Simulation summary

With harmonic transition-state theory on optB88-vdW//rev-vdW-DF2, we obtain for HCOOH(ads) → COOH(ads) + H(ads) on chd-precovered (1.3 nm⁻²) Ru(0001) (1.59 nm² cell, chd: 1,3-cyclohexadiene) (remark: the same calculation in rev-vdW-DF2 missed its lab check on clean surfaces' barriers; the search may have missed a lower arrangement of the layer) a log10(k1/s⁻¹), forward step, T = 200 °C of 10.5, a log10(k1/s⁻¹), forward step, T = 300 °C of 10.8, a log10(k1/s⁻¹), forward step, T = 400 °C of 11.1 and a log10 of the reverse reaction rate per site in s⁻¹ at unit coverages and 300 °C of 4.3.
With harmonic transition-state theory on rev-vdW-DF2, we obtain for the reaction Ti(CH3NCH2)(N(CH3)2)* → Ti(N(CH3)2)* + CH3NCH2* on Al-terminated Al3Ti(110) precovered with 8.6 C per nm² (1.4 nm² cell) (remark: this method missed its lab check on clean surfaces' barriers; the surface itself rearranges; the layer rearranges into a higher form than its reference, and a lower one may exist; the layer has a lower arrangement that the search missed; the barrier may be too high, as the path starts above the reactants' lowest state; may include a further rebuilding of the surface) a log10(k1/s⁻¹), forward step, T = 200 °C of -3.4, a log10(k1/s⁻¹), forward step, T = 300 °C of -0.4 and a log10(k1/s⁻¹), forward step, T = 400 °C of 1.7.
With harmonic transition-state theory on r2SCAN+rVV10//rev-vdW-DF2, we obtain for the MoO2Cl2* + Si* → MoO2Cl* + SiCl* step on Si-terminated Mo3Si(110) bearing a Si precoverage of 8.9 atoms per nm² (1.35 nm² cell) (remark: the same calculation in rev-vdW-DF2 missed its lab check on clean surfaces' barriers; an adsorbed state may be short-lived; the surface itself rearranges; the layer rearranges into a higher form than its reference, and a lower one may exist; a lower path, on which other bonds change too, may exist; may be too fast, as any rise to the separated fragments isn't counted; further bonds break past the saddle) a log10 of the forward rate constant in s⁻¹ at 200 °C, per site at unit coverages of 3.1, a log10 of the forward rate constant in s⁻¹ at 300 °C, per site at unit coverages of 4.8 and a log10 of the forward rate constant in s⁻¹ at 400 °C, per site at unit coverages of 5.9.
With harmonic transition-state theory on RPBE//rev-vdW-DF2, we obtain for the reaction Al(N(CH3)2)(Me-amd)* → Al(Me-amd)* + N(CH3)2* on Al/Cu-terminated θ-CuAl2(101) (Me-amd: N,N'-dimethylacetamidinate) a log10(k1/s⁻¹), forward step, T = 200 °C of 6.1, a log10(k1/s⁻¹), forward step, T = 300 °C of 7.4, a log10(k1/s⁻¹), forward step, T = 400 °C of 8.3 and a log10 of the reverse reaction rate per site in s⁻¹ at unit coverages and 300 °C of 12.2.
With harmonic transition-state theory on RPBE//rev-vdW-DF2, we obtain for the reaction Ni(CH2CHCH2)(Cp)* → Ni(Cp)* + CH2CHCH2* on Si-terminated NiSi2(111) precovered with 5.2 CH2CHCH2 per nm² (1.15 nm² cell) (remark: the surface itself rearranges; the layer rearranges into a lower form than its reference; the barrier may be too high, as the path starts above the reactants' lowest state; counts from the reactant's rearranged layer; the top may be too high, as its layer is in a higher form than the reactant's; the search may have missed a lower arrangement of the layer; the path may rise further; a lower path may have been missed; only an estimate, as no saddle converged; may be too fast, as any rise to the separated fragments isn't counted; the reactant is unbound in this method, so this means little) a log10(k1/s⁻¹), forward step, T = 200 °C of -42.3, a log10(k1/s⁻¹), forward step, T = 300 °C of -33.0 and a log10(k1/s⁻¹), forward step, T = 400 °C of -26.4.
Calculations on the MeCpH → MeCp + H step on Rh(100), all species adsorbed (MeCpH: 1-methylcyclopentadiene) with harmonic transition-state theory on r2SCAN+rVV10//rev-vdW-DF2 (remark: the same calculation in rev-vdW-DF2 missed its lab check on barriers) yield a log10(k1/s⁻¹), forward step, T = 200 °C of 12.0, a log10(k1/s⁻¹), forward step, T = 300 °C of 12.1, a log10(k1/s⁻¹), forward step, T = 400 °C of 12.3, a log10 of the reverse reaction rate per site in s⁻¹ at unit coverages and 300 °C of 3.5 and a log10 of the reaction probability per gas-surface collision at 300 °C of 0.0.
With harmonic transition-state theory on optB88-vdW//rev-vdW-DF2, we obtain for the reaction CH3C(C)CH* → CH3CC* + CH* on Al/Ru-terminated RuAl(110) (remark: the same calculation in rev-vdW-DF2 missed its lab check on barriers) a log10(k1/s⁻¹), forward step, T = 200 °C of 5.5, a log10(k1/s⁻¹), forward step, T = 300 °C of 6.8, a log10(k1/s⁻¹), forward step, T = 400 °C of 7.8 and a log10 of the reverse reaction rate per site in s⁻¹ at unit coverages and 300 °C of 3.1.
Calculations on the reaction SiH3N(CH3)2* → N(CH3)2* + SiH3* on Si-terminated tetragonal MoSi2(112) precovered with 8.1 Cl per nm² (1.24 nm² cell) with harmonic transition-state theory on r2SCAN+rVV10//rev-vdW-DF2 (remark: the same calculation in rev-vdW-DF2 missed its lab check on clean surfaces' barriers; the surface itself rearranges; the layer has a lower arrangement that the search missed; the layer rearranges into a higher form than its reference, and a lower one may exist; may include a further rebuilding of the surface; may be too fast, as any rise to the separated fragments isn't counted) yield a log10(k1/s⁻¹), forward step, T = 200 °C of -26.2, a log10(k1/s⁻¹), forward step, T = 300 °C of -19.8 and a log10(k1/s⁻¹), forward step, T = 400 °C of -15.3.
Calculations on the reaction Ir(MeCp)(cod)* → Ir(cyclo[CCH2CH2CHCHCH2CH2CH])(MeCp)* + H* on Ir(211) (cod: 1,5-cyclooctadiene) with harmonic transition-state theory on RPBE//rev-vdW-DF2 (remark: an adsorbate's ring lies on the surface, and has nearly left its metal) yield a log10(k1/s⁻¹), forward step, T = 200 °C of 10.1, a log10(k1/s⁻¹), forward step, T = 300 °C of 10.6, a log10(k1/s⁻¹), forward step, T = 400 °C of 11.0 and a log10 of the reverse reaction rate per site in s⁻¹ at unit coverages and 300 °C of -3.5.
With harmonic transition-state theory on optB88-vdW//rev-vdW-DF2, we obtain for the reaction CH3N(CH3)CH2C(CH3)O* → CH3N(CH3)CH2C(CH2)O* + H* on Ni/Si-terminated NiSi(010) (axes b < a < c) (remark: the same calculation in rev-vdW-DF2 missed its lab check on barriers) a log10(k1/s⁻¹), forward step, T = 200 °C of -0.1, a log10(k1/s⁻¹), forward step, T = 300 °C of 2.2, a log10(k1/s⁻¹), forward step, T = 400 °C of 3.8, a log10 of the reverse reaction rate per site in s⁻¹ at unit coverages and 300 °C of 5.9 and a log10 of the reaction probability per gas-surface collision at 300 °C of 0.0.
With harmonic transition-state theory on optB88-vdW//rev-vdW-DF2, we obtain for the reaction Zr(N(CH3)2)2* → Zr(CH3NCH2)(N(CH3)2)* + H* on Al-terminated D023-ZrAl3(110) (remark: the same calculation in rev-vdW-DF2 missed its lab check on barriers; the barrier may be too low, as DFT didn't follow the whole path) a log10(k1/s⁻¹), forward step, T = 200 °C of 7.8, a log10(k1/s⁻¹), forward step, T = 300 °C of 8.7, a log10(k1/s⁻¹), forward step, T = 400 °C of 9.3 and a log10 of the reverse reaction rate per site in s⁻¹ at unit coverages and 300 °C of 8.8.
Calculations on the reaction cyclo[CH(SiI)CHCHCHCH]* → cyclo[CH(Si)CHCHCHCH]* + I* on Si/Ti-terminated C54-TiSi2(131) (axes a < b < c) with harmonic transition-state theory on optB88-vdW//rev-vdW-DF2 (remark: the same calculation in rev-vdW-DF2 missed its lab check on barriers) yield a log10(k1/s⁻¹), forward step, T = 200 °C of 9.1, a log10(k1/s⁻¹), forward step, T = 300 °C of 9.7, a log10(k1/s⁻¹), forward step, T = 400 °C of 10.1 and a log10 of the reverse reaction rate per site in s⁻¹ at unit coverages and 300 °C of 1.2.
With harmonic transition-state theory on rev-vdW-DF2, we obtain for decomposition of adsorbed HCOOH to adsorbed HCO and adsorbed OH on Mo(110) with 5.3 preadsorbed I atoms per nm² (1.12 nm² cell) (remark: this method missed its lab check on clean surfaces' barriers; the layer rearranges into a higher form than its reference, and a lower one may exist) a log10(k1/s⁻¹), forward step, T = 200 °C of 10.7, a log10(k1/s⁻¹), forward step, T = 300 °C of 11.1, a log10(k1/s⁻¹), forward step, T = 400 °C of 11.5 and a log10 of the reverse reaction rate per site in s⁻¹ at unit coverages and 300 °C of -0.4.
With harmonic transition-state theory on RPBE//rev-vdW-DF2, we obtain for the dissociation of adsorbed Hf(NH)Br4 into adsorbed Hf(NH)Br3 and Br on the Hf/N-terminated HfN(100) surface a log10(k1/s⁻¹), forward step, T = 200 °C of 8.5, a log10(k1/s⁻¹), forward step, T = 300 °C of 9.2, a log10(k1/s⁻¹), forward step, T = 400 °C of 9.7 and a log10 of the reverse reaction rate per site in s⁻¹ at unit coverages and 300 °C of 3.6.
Calculations on the decomposition of surface-bound CHCCHCC to surface-bound CHCC and CHC on aluminum-terminated NiAl(100) with harmonic transition-state theory on r2SCAN+rVV10//rev-vdW-DF2 (remark: the same calculation in rev-vdW-DF2 missed its lab check on barriers; the barrier may be too low, as DFT didn't follow the whole path) yield a log10(k1/s⁻¹), forward step, T = 200 °C of -1.5, a log10(k1/s⁻¹), forward step, T = 300 °C of 1.0, a log10(k1/s⁻¹), forward step, T = 400 °C of 2.8 and a log10 of the reverse reaction rate per site in s⁻¹ at unit coverages and 300 °C of -0.1.
With harmonic transition-state theory on rev-vdW-DF2, we obtain for the reaction CoH(PF3)4* + H* → Co(PF3)4* + H2* on Si-terminated CoSi2(111) precovered with 8.1 H per nm² (1.49 nm² cell) (remark: this method missed its lab check on clean surfaces' barriers; the layer has a lower arrangement that the search missed; may be too fast, as any rise to the separated fragments isn't counted; further bonds break past the saddle) a log10 of the forward rate constant in s⁻¹ at 200 °C, per site at unit coverages of 1.6, a log10 of the forward rate constant in s⁻¹ at 300 °C, per site at unit coverages of 3.7 and a log10 of the forward rate constant in s⁻¹ at 400 °C, per site at unit coverages of 5.2.
With harmonic transition-state theory on RPBE//rev-vdW-DF2, we obtain for Si2H6(ad) → 2 SiH3(ad) on Si-terminated TaSi2(10-12), precovered with 11.8 Si per nm² (1.53 nm² cell) (remark: the reactant is unbound in this method, so this means little) a log10(k1/s⁻¹), forward step, T = 200 °C of -1.2, a log10(k1/s⁻¹), forward step, T = 300 °C of 1.1 and a log10(k1/s⁻¹), forward step, T = 400 °C of 2.6.